Formula  Case  Functional  Remark  Oxygen-17 quadrupolar coupling C_Q [MHz]
InGaZnO4 (amorphous, low density, 5.24 g/cm³)  O atom (bonded to 1 In and 2 Ga at 1.83 to 2.20 Å), defect-free, quenched sample 3  r²SCAN with semicore states  such values missed their lab check; a learned potential made the glass  6.44